Simulation summary

ordered GaSb₀.₂₅As₀.₇₅ (P4̄3m), Sb-site vacancy | r2SCAN+rVV10 with HSE06 band edges (remark: further charges may be stable) | (+1/-1) transition level above the valence band: 0.37 eV | (+1/-1) transition level below the conduction band: 0.46 eV
SrZn2Ge2 (I4/mmm), neutral Zn vacancy, Zn-rich | r2SCAN | energy of formation: 0.29 eV
monoclinic CsSnCl₃(0 0 1) (P2₁/c), Cl termination above Sn | r2SCAN+rVV10 | surface energy: 0.15 J/m²
Rh₄Si₅ (P2₁/m) | r2SCAN | heat of formation: -0.76 eV/atom
AgMg₂AlTe₄ (I4̄2m), Li-for-Mg substitution, at the chemical potential limit most favorable to the defect | r2SCAN+rVV10 with HSE06 band edges (remark: further charges may be stable) | formation energy in the 0 charge state with the Fermi level at the valence band maximum: 0.86 eV | formation energy in the -1 charge state with the Fermi level at the valence band maximum: 1.34 eV
BaPd₂P₂(1 0 1) (P4/mmm), P termination above BaPd | r2SCAN | E_vac − EF: 3.71 eV
Nd₂US₅(0 1 1) (Pnma), Nd termination above S | r2SCAN | surface energy: 0.68 J/m²
Ga₂VMoO₆(0 0 1) (C2/c), 3 O termination above Ga, from the bulk band edges | r2SCAN+U | IP: 5.36 eV
ordered CuIn₀.₅Al₀.₅Se₂ (I4̄), Mg-for-Al substitution | r2SCAN with HSE06 band edges | (0/-1) acceptor level above the valence band: 0.13 eV | (0/-1) acceptor level below the conduction band: 1.34 eV
Rb6InP3S14 (C2/c), N on S's site, site 8f at 0.13 0.39 0.24 | r2SCAN+rVV10 with HSE06 band edges | (+1/0) donor level above the valence band: 0.37 eV | (+1/0) donor level below the conduction band: 2.69 eV | (0/-1) acceptor level above the valence band: 1.53 eV | (0/-1) acceptor level below the conduction band: 1.53 eV
MgAu₂F₈(1 1 1̄) (C2/m), F termination above F, Au (out of AuF), F (out of AuF), F and Mg, from the bulk band edges | HSE06 | electron affinity (EA): 5.95 eV
Ba₂P₂S₆(0 1 0) (P2₁/c), a half-occupied layer of S termination above a half-occupied layer of S and P | r2SCAN+rVV10 | surface energy: 0.45 J/m²